Calculated properties

| Crystal | Case | Method | Remark | Result |
|---|---|---|---|---|
| amorphous In-Ga-Zn oxide (In:Ga:Zn = 2:1:2) | In atom (with a share of the trapped electrons; neighbours O at 2.11, 2.23, 2.24, 2.25 and 2.41 Å; nearest metal In at 2.93 Å; 1.97 Å from the defect) at an O vacancy (charge 0; the missing O was bonded to 2 In and 1 Ga; nearest metals In at 1.5 Å, In at 2.0 Å, Ga at 2.1 Å, Ga at 3.2 Å and Zn at 3.4 Å) | HSE06 on r2SCAN geometries | such values missed their lab check, which had only other elements; a learned potential made the glass | C_Q(¹¹⁵In) 215 MHz; quadrupolar asymmetry parameter η$_Q$ 0.48 |
| amorphous indium zinc oxide with an atomic In:Zn ratio of 5:1 | In atom (bonded to 5 O; to 6 O without the defect; 2.71 Å from the defect) at interstitial H (charge -1; as H on metal; nearest metals In at 1.7 Å, In at 1.8 Å, In at 2.7 Å, Zn at 3.4 Å and Zn at 3.6 Å) | LAK on r2SCAN geometries | such values missed their lab check, which had only other elements; a learned potential made the glass; usually not the lowest form at this charge | C_Q(¹¹⁵In) 132 MHz |
| amorphous indium gallium oxide with an atomic In:Ga ratio of 3:1 | In atom (bonded to 6 O at 2.12 to 2.37 Å), defect-free quenched configuration #8 | r²SCAN | such values missed their lab check, which had only other elements; a learned potential made the glass | C_Q(¹¹⁵In) -134 MHz; quadrupolar asymmetry parameter η$_Q$ 0.60 |
| amorphous InGaZnO_x (In/Ga/Zn molar ratio 2/1/3) | In atom (bonded to 6 O; 3.20 Å from the defect) at an O vacancy (charge +2; the missing O was bonded to 2 In and 1 Zn; nearest metals Zn at 2.1 Å, In at 2.4 Å, In at 2.8 Å, Zn at 3.1 Å and Zn at 3.1 Å) | HSE06 on r2SCAN geometries | such values missed their lab check, which had only other elements; a learned potential made the glass; includes a lasting rearrangement of the glass | C_Q(¹¹⁵In) 156 MHz |
| amorphous InGaZnO_x (In/Ga/Zn molar ratio 1/1/2) | In atom (bonded to 5 O; 3.59 Å from the defect) at an O vacancy (charge +2; the missing O was bonded to 1 In and 2 Ga; nearest metals Ga at 1.8 Å, In at 2.4 Å, Ga at 2.7 Å, Ga at 3.2 Å and In at 3.6 Å) | HSE06 on r2SCAN geometries | such values missed their lab check, which had only other elements; a learned potential made the glass | C_Q(¹¹⁵In) 162 MHz |
| amorphous indium gallium oxide with an atomic In:Ga ratio of 2:1 | In atom (bonded to 6 O; to 5 O without the defect; 2.65 Å from the defect) at interstitial H (charge +1; as a hydroxyl; nearest metals In at 2.5 Å, In at 2.6 Å, In at 2.8 Å, Ga at 2.9 Å and In at 3.0 Å) | r²SCAN | such values missed their lab check, which had only other elements; a learned potential made the glass; includes a lasting rearrangement of the glass | C_Q(¹¹⁵In) -211 MHz; quadrupolar asymmetry parameter η$_Q$ 0.84 |
| amorphous InGaZnO_x (In/Ga/Zn molar ratio 3/1/1) | In atom (bonded to 6 O; 3.29 Å from the defect) at interstitial H (charge -1; as a hydroxyl; nearest metals In at 2.4 Å, In at 2.7 Å, In at 2.7 Å, In at 3.0 Å and Ga at 3.2 Å) | LAK on r2SCAN geometries | such values missed their lab check, which had only other elements; a learned potential made the glass; the structure isn't a minimum in HSE06; it may ionize in a larger cell; metals trap two of the electrons, and in HSE06 such forms are almost never as stable as charge +1 | C_Q(¹¹⁵In) -263 MHz |
| amorphous InGaZnO_x (In/Ga/Zn molar ratio 3/2/1) | In atom (bonded to 6 O; 3.02 Å from the defect) at interstitial H (charge -1; as a hydroxyl; nearest metals Ga at 2.3 Å, In at 2.5 Å, Ga at 2.5 Å, In at 2.6 Å and In at 2.9 Å) | r²SCAN | such values missed their lab check, which had only other elements; a learned potential made the glass; metals trap two of the electrons, and in HSE06 such forms are almost never as stable as charge +1; includes a lasting rearrangement of the glass; the sign means little, as η is near 1 | C_Q(¹¹⁵In) 111 MHz; quadrupolar asymmetry parameter η$_Q$ 0.92 |